CeY2In3Te6 (space group C2/m, no. 12) by r2SCAN+rVV10 -> density-of-states mass of conduction electrons 7.4 m₀, 300 K effective density of conduction-band states N_C 5e+20 cm^-3, energy separation to the next conduction band of the same spin 0.00 eV, separation between the spin-up and spin-down conduction band minima 0.09 eV, effective mass of a hole (m*_h) 0.19 m₀, m_h* (DOS) 0.12 m₀
NaAc3Mn2O9 (space group P-3m1, no. 164) by r2SCAN+U -> density-of-states mass of conduction electrons 1.8 m₀, 300 K effective density of conduction-band states N_C 6.2e+19 cm^-3, energy separation to the next conduction band of the same spin 0.52 eV, effective mass of a hole (m*_h) 3.8 m₀, m_h* (DOS) 5.8 m₀, valence-band effective DOS at 300 K 3.5e+20 cm^-3
Fr3TiF6 (space group Immm, no. 71) by r2SCAN+U -> density-of-states mass of conduction electrons 0.50 m₀, 300 K effective density of conduction-band states N_C 8.8e+18 cm^-3, energy separation to the next conduction band of the same spin 0.09 eV, separation between the spin-up and spin-down conduction band minima 0.04 eV, m_h* (DOS) 16 m₀, valence-band effective DOS at 300 K 1.6e+21 cm^-3
K2UTiTe4 (space group P2/m) by r2SCAN+rVV10 -> density-of-states mass of conduction electrons 1.1 m₀, 300 K effective density of conduction-band states N_C 2.8e+19 cm^-3, energy separation to the next conduction band of the same spin 0.46 eV, separation between the spin-up and spin-down conduction band minima 0.68 eV, effective mass of a hole (m*_h) 1.7 m₀, m_h* (DOS) 2.1 m₀
Sr2BiPuO6 (space group C2/m, no. 12) by DFT-r2SCAN -> density-of-states mass of conduction electrons 31 m₀, 300 K effective density of conduction-band states N_C 4.2e+21 cm^-3, energy separation to the next conduction band of the same spin 0.40 eV, effective mass of a hole (m*_h) 7.0 m₀, m_h* (DOS) 7.5 m₀, valence-band effective DOS at 300 K 5.1e+20 cm^-3
TiTeO3F2 (space group P21/m) by r2SCAN+rVV10 -> density-of-states mass of conduction electrons 10 m₀, 300 K effective density of conduction-band states N_C 8.3e+20 cm^-3, energy distance from the lowest conduction band to the next 0.02 eV, effective mass of a hole (m*_h) 4.2 m₀, m_h* (DOS) 6.1 m₀, valence-band effective DOS at 300 K 3.8e+20 cm^-3
ZnIn2SnSb4 (space group I-42m) by r2SCAN+rVV10 -> density-of-states mass of conduction electrons 0.014 m₀, 300 K effective density of conduction-band states N_C 4.3e+16 cm^-3, energy distance from the lowest conduction band to the next 1.06 eV, effective mass of a hole (m*_h) 0.30 m₀, m_h* (DOS) 0.81 m₀, valence-band effective DOS at 300 K 1.8e+19 cm^-3
Sn2O3 (space group R-3) by r2SCAN+rVV10 -> density-of-states mass of conduction electrons 3.9 m₀, 300 K effective density of conduction-band states N_C 2e+20 cm^-3, energy distance from the lowest conduction band to the next 0.66 eV, effective mass of a hole (m*_h) 0.70 m₀, m_h* (DOS) 0.70 m₀, valence-band effective DOS at 300 K 1.5e+19 cm^-3